Formula	Symmetry	Case	Method	Remark	Result	expt.
diamond (carbon)	-	Fe hopping between interstitial positions, path: the lowest for long-range travel, charge +1	DFT (PBEsol)	the same calculation in r2SCAN missed its lab check	pressure derivative of the migration barrier, dE_m/dP 1.4 Å^3; strain derivative of the migration barrier for biaxial strain in the (001) plane (tensile positive), minimum over orientations -137 meV/%; maximum ∂Em/∂ε_biax over orientations, (001) plane, tensile strain positive -36 meV/%; min. dE_m/dε over orientations (uniaxial stress ∥ [110], tensile ε > 0) -91 meV/%; max. dE_m/dε over orientations (uniaxial stress ∥ [110], tensile ε > 0) 56 meV/%	-
cubic rhodium metal (Rh)	No. 225	exchange of a solute Ta atom with a neighboring Rh vacancy, 2.69 Å hop along (0, 0.5, 0.5) in fractional coordinates	RPBE + a wind-force scattering model	the same calculation in r2SCAN missed its lab check; its sign is often wrong in transition metals	K (= Z*w·ρ, j ∥ jump direction, negative along the electron flow) 100 uOhm cm	-
reaction Si2* → 2 Si* on Si-terminated tetragonal MoSi2(112)	-	-	rev-vdW-DF2	not checked against measurements; the surface itself rearranges	energy of reaction with all species adsorbed separately 0.05 eV	-
RuH adsorbed on Ru(0001)	-	-	RPBE//rev-vdW-DF2	the same calculation in rev-vdW-DF2 missed its lab check	formation energy with respect to solid Ru and gas-phase H₂ 0.97 eV	-
hexagonal zirconium diboride (ZrB₂)	No. 191	-	PBEsol on rescaled r2SCAN geometries	-	formation enthalpy -1.08 eV/atom	formation enthalpy -78 kcal/mol (C32, 298 K)
BCl2 adsorbed on α-cristobalite SiO2(101) with 4.9 single silanols per nm²	-	coverage 0.61 per nm², intact	HSE06-D3//r2SCAN+rVV10	the same calculation in r2SCAN+rVV10 missed its lab check; at best metastable, as a reacted form is lower in r2SCAN+rVV10	Ead (negative values indicate attraction to the surface) -0.85 eV	-
reaction Mo((CH3)3CN)2(N(CH3)2)2(g) + 6 N2H4(g) → Mo(s) + 12 HCN(g) + 21 H2(g) + 2 N2(g)	-	-	ωB97M-V with measured sublimation enthalpies	this method missed its lab check	ΔH(298 K) of reaction 12.88 eV	-
rutile TiO₂ supercell (8 formula units) with 1 Ge substituting for Ti	-	(001)-oriented film under 0% biaxial strain, space group C2/m	r2SCAN+rVV10	not checked against measurements	proportion of the valence band edge derived from oxygen states 0.98; fraction of Ti character at the bottom of the conduction band 0.91; fraction of O character at the bottom of the conduction band 0.06	-
amorphous In-Ga-Zn oxide (In:Ga:Zn = 1:4:1)	-	O atom (bonded to 2 Ga and 1 Zn; 3.91 Å from the defect) at an O vacancy holding one H (charge -1; as H on metal; the missing O was bonded to 1 In and 2 Ga; nearest metals Ga at 1.4 Å, In at 1.9 Å, Ga at 2.1 Å, In at 3.4 Å and Ga at 3.5 Å)	HSE06 on r2SCAN geometries	such values missed their lab check; a learned potential made the glass; metals trap two of the electrons, and in HSE06 such forms are almost never as stable as charge +1	nuclear quadrupole coupling constant C_Q of ¹⁷O 4.72 MHz	-
cubic ScAl	No. 221	Sc_Al-V_Al pair	RPBE	the same calculation in r2SCAN missed its lab check on diffusion in compounds	effective defect formation energy in the stoichiometric compound at 300 °C 1.51 eV	-
N on O's site in amorphous Ga-Zn oxide (Ga:Zn = 1:2)	-	at an O site originally bonded to Ga at 1.82 Å, Zn at 1.92 Å, Zn at 1.99 Å	r2SCAN meta-GGA	a learned potential made the glass; not checked against measurements, and a related check on crystals missed; one site in one model	ε(+/-) − Ev 0.42 eV	-
wurtzite AlN with 25% Mg and 12.5% Ta on the cation sublattice	-	Al₃₀Mg₁₂Ta₆N₄₈ SQS (one configuration), (0001) film strained biaxially by +3%, homogeneous +P to -P or reverse switching through the layered hexagonal structure	DFT-LDA	the same calculation in r2SCAN+rVV10 missed its lab check; real films switch at far lower fields	intrinsic Ec from the steepest slope of the path (forward) 3.0 MV/cm; intrinsic coercive field from max. dE/dP along the path, backward switching 2.3 MV/cm	-
hexagonal ZrRhSn	No. 190	r2SCAN-relaxed structure	LAK	-	a-axis ρ₀λ figure of merit in the constant-mean-free-path approximation 99.4 ×10⁻¹⁶ Ω m²; c-axis ρ₀λ figure of merit in the constant-mean-free-path approximation 15.5 ×10⁻¹⁶ Ω m²; resistivity × mean free path (constant MFP, based on direction-averaged conductivity) 35.4 ×10⁻¹⁶ Ω m²	-
(100)-oriented Si₀.₅Ge₀.₅ with a 2×1 surface whose dimer atoms each carry one H	-	etch step (*Si)2Ge(OH)2 + H2O(g) + H2O(g) → (*Si)Ge(OH)3 + *SiH + H2O(g) (H2O breaking the Ge-Si back bond, with a second H2O as the proton's relay; once the site has reacted with 1 H2O), Ge site, starting coordination 2 O (1.79, 1.81 Å) + 2 Si (2.40, 2.41 Å), rupture of the 2.40 Å bond, lateral cell area 1.22 nm²	r2SCAN+rVV10	one random arrangement of the alloy	change in outward dipole moment per cell from the initial surface to the transition state 0.15 e Å; Hirshfeld charge at the saddle point on the Si atom taking part in the reaction -0.08 e; Hirshfeld charge at the saddle point on the Ge atom taking part in the reaction 0.42 e; change in perpendicular dipole moment per cell from the starting surface to the end of the step (positive towards the vacuum, any evolved gas removed) 0.09 e Å	-
(100) slab in vacuum with 8 cation layers cleaved from bulk rock-salt MgO (space group Fm-3m)	-	2×2 supercell, 2 × (NH substituted for O) per 35 Å² cell on each surface	one-shot HSE06 on r2SCAN+rVV10 orbitals and geometries	this method missed its lab check; sensitive to the arrangement of H; the k-mesh can miss a band edge	average bulk-referenced IP of the two surfaces 5.98 eV	-
silicon nitride (Si₃N₄)	-	N knock-on, β-Si₃N₄ lattice, site on a triad axis, 3-fold coordinated by Si, cell size 182 atoms, temperature 0 K, recoil misaligned from [-1010] by ca. 3° and aimed 50° off a bonded neighbour, Si atom at a lateral offset of 1.3 Å and a forward distance of 1.1 Å, one event with 14.3 eV transferred to the struck atom	HSE06 on r2SCAN geometries	not checked against measurements	stored energy E_stored of the displacement damage after structural relaxation 6.08 eV	-